Calculated properties

| crystal | case | method | remark | result |
|---|---|---|---|---|
| ZrO₂ (polar orthorhombic Pca2₁) doped with Gd on 6.25% of the cation sublattice and charge-balanced by vacancies on 1.56% of O sites | lattice-matched to the polar phase's (001) plane under -2% biaxial strain, own minimum-energy orientation, cation disorder from a single Zr₃₀Gd₂O₆₃ SQS | DFT-LDA | not checked against measurements | energy relative to the polar orthorhombic Pca2_1 film -23.8 meV per formula unit |
| substitutional P on the In site in freestanding InSe monolayer | - | HSE | not checked against measurements | formation energy when neutral (from black P and solid In) 2.42 eV |
| two-atom system of uncharged Li and Os in free space | most stable electronic state found | scalar-relativistic r²SCAN | - | highest occupied molecular orbital energy at a separation of 0.125 Å -6.07 eV; highest occupied molecular orbital energy at a separation of 0.15 Å -5.87 eV; highest occupied molecular orbital energy at a separation of 0.2 Å -5.58 eV; highest occupied molecular orbital energy at a separation of 0.25 Å -5.36 eV; highest occupied molecular orbital energy at a separation of 0.3 Å -6.47 eV; highest occupied molecular orbital energy at a separation of 0.35 Å -6.59 eV |
| substitutional La_Ti defect in an o-Hf₀.₅Zr₀.₅O₂ stack with TiN(111) contacts on both sides and 5.6×10¹⁴ cm⁻² of additional O | topmost electrode plane facing the oxide at interface 1, 3 N + 3 O ligands, N_s = 6.3×10¹³ cm⁻² | r²SCAN | one site in one model; the oxide holds a little charge at the Fermi level; only its sign was checked against measurements | change in electron barrier height, ΔΦ_B,n (positive = higher EWF) 0.13 eV |
| SiMe3Cl adsorbed on Mo(110), with half a layer of O in threefold hollows (2×1) | coverage 0.89 per nm², intact | r²SCAN+rVV10 | at best metastable, as a reacted form is lower in r2SCAN+rVV10 | slab deformation energy 0.07 eV; adsorbate deformation energy 0.07 eV; adsorbate-surface interaction energy relative to the deformed fragments -0.87 eV; nonlocal dispersion contribution to the adsorption energy -0.47 eV |
| the gas-phase dissociation Si(tBu)Cl3 → SiCl3 + tBu | - | PBE0-D3(BJ)//ωB97X-D3(BJ) | not checked against measurements | D_0 3.43 eV |
| a-InGaZnO (In:Ga:Zn = 4:1:1) | Zn atom (bonded to 4 O; 2.80 Å from the defect) at an O vacancy holding one H (charge +1; as H on metal; the missing O was bonded to 3 In and 1 Ga; nearest metals In at 2.2 Å, In at 2.3 Å, Zn at 2.8 Å, In at 2.8 Å and Ga at 3.3 Å) | r²SCAN | such values missed their lab check; a learned potential made the glass | nuclear quadrupole coupling constant C_Q of ⁶⁷Zn 40.6 MHz; quadrupole asymmetry parameter η 0.16 |
| amorphous Si₃N₄ with surface densities of 4.3 NH₂ and 4.3 NH per nm² | reaction Hhfac → hfac* + H* (by O-H scission, opening one of the surface's Si-N bonds; Hhfac = hexafluoroacetylacetone (enol)), surface cell area 1.16 nm² | optB88-vdW//r²SCAN+rVV10 | not checked against measurements; its edge-sharing tetrahedra may be unusually reactive; one patch of a glass that a learned potential made; the slab has a lower form | reaction energy to the adsorbed products, relative to the separated reactants -0.96 eV |
| electron-induced dipolar dissociation of gaseous WCl₅(SH) into WCl₅⁺ and SH⁻ | - | ωB97M-V//ωB97X-D3(BJ) | not checked against measurements | thermodynamic threshold (T = 0 K) 7.68 eV |
| InF3(01-12) | reaction In(NMe2)2* + F* → In vacancy + InF(NMe2)2(g) at a top In atom (originally bonded to 6 F), 1.17 nm² cell | HSE06-D3(BJ)//r²SCAN+rVV10 | not checked against measurements | E_des of the etch product 4.71 eV |
| a-InGaZnO (In:Ga:Zn = 2:1:2) | Ga atom (bonded to 4 O; 3.19 Å from the defect) at interstitial H (charge -1; as H on metal; nearest metals Ga at 1.6 Å, Ga at 2.1 Å, Zn at 2.9 Å, Ga at 3.2 Å and Ga at 3.2 Å) | HSE06 on r²SCAN geometries | such values missed their lab check; a learned potential made the glass; usually not the lowest form at this charge; the sign means little, as η is near 1 | quadrupole interaction constant C_Q of the ⁷¹Ga nucleus 10.0 MHz |
| gaseous Y(OH) | name: hydroxoyttrium | B2GP-PLYP-D3(BJ)//ωB97X-D3(BJ) | not checked against measurements | vertical IP 6.13 eV; IE_ad 6.10 eV |